DFT results

According to r2SCAN+rVV10, NbFeTe4 in bilayer form (remark: this method failed a lab check: work of separation) has an ideal work of separation of 0.369 J m⁻².
At the r2SCAN+rVV10 level, K(110) in contact with Zr-terminated ZrB2(0001) shows a work of separation W_sep of 1.09 J m⁻², an effective work of adhesion min(W_sep, 2γ_metal) of 0.26 J m⁻², a θ_c of 0 deg and an interlayer distance at the interface of 3.52 Å.